r2SCAN+SOC predicts that B19 MoPt has a N(E) within ~0.2 eV of E_F of 0.672 states/eV per atom and a ⟨v_F⟩ of 3.778 10⁵ m/s.
DFT (PBEsol) gives VPd2Cu [P4/mmm] a N(E) within ~0.2 eV of E_F of 0.844 states/eV per atom, a ⟨v_F⟩ of 3.595 10⁵ m/s, a Voigt–Reuss–Hill shear modulus of 79.04 GPa, an isotropic Young's modulus in the Voigt–Reuss–Hill (VRH) scheme of 209.5 GPa, a c11 of 317.0 GPa and a c12 of 127.7 GPa.
DFT-LDA predicts that TiGeSi [C2/m] (on the lattice of MoGeSi) has a N(E) within ~0.2 eV of E_F of 0.867 states/eV per atom.
DFT-LDA predicts that tetragonal MgZnGa [I4mm, tetragonal] has a N(E) within ~0.2 eV of E_F of 0.327 states/eV per atom and a ⟨v_F⟩ of 12.64 10⁵ m/s.